[r2SCAN meta-GGA] trigonal Ga2Rh2Ge (space group No. 164), (10-10)-oriented surface, 3.6 Å slab: average DOS within approximately ±0.2 eV of the Fermi level = 0.647 states/eV per atom
[HSE06 hybrid DFT] Sr2AlGeP (space group P21/m): cell length a = 7.561 Å, length of lattice vector b = 4.257 Å, unit-cell edge length c = 9.338 Å, volumetric mass density = 3.536 g/cm³, average nearest-neighbor distance ⟨dNN⟩ = 2.603 Å, conventional-cell β = 107.1 degrees
[BEEF-vdW] LaNb2Ni9 (space group C2/m), neutral Ni vacancy (10-fold site), 36-atom cell: average DOS within approximately ±0.4 eV of the Fermi level = 1.138 states/eV per atom
[r2SCAN meta-GGA] tetragonal Ir8Ta (space group No. 139), (100)-oriented surface, 8.2 Å slab: average DOS within approximately ±0.2 eV of the Fermi level = 1.117 states/eV per atom